Simulation summary

crystal, space group, case, functional, remark, result
Pt2NiGa, "P4/mmm, no. 123", -, LDA, -, volume 13 Å³ per atom
CsAgF4 (cesium tetrafluoroargentate(III)), "P4/mmm, no. 123", -, r²SCAN, -, density of states within about 0.2 eV of the Fermi level 0.205 states/eV per atom
MgScBi, P4/nmm, -, r²SCAN, -, lattice constant a 4.593 Å; lattice constant c 7.247 Å; density 6.044 g/cm³; mean distance to the nearest neighbour 2.987 Å
Ba2CoPO6, "Fm-3m, no. 225", FM ordering, r²SCAN, "doubtful: the run may have ended in a false, metastable or unconverged electronic or spin state", formation energy -2.2 eV per atom
Cr2SbTe6, "P-31m, no. 162", -, GGA-PBEsol, -, formation energy -0.1 eV per atom
Rb2SiSb2, "Ibam, no. 72", -, HSE, -, calculated smallest direct gap 1.433 eV
InAl4N2P3, "R3m, no. 160", "(0001) biaxial strain, ε = +2%", evGW0@r2SCAN, -, calculated band gap 1.0 eV
YSc2InN4, "P2/m, no. 10", -, GGA-PBEsol, -, lattice constant a 5.623 Å; lattice constant b 3.275 Å; lattice constant c 5.692 Å; density 5.890 g/cm³; mean distance to the nearest neighbour 2.274 Å; β of the conventional cell 109.9 °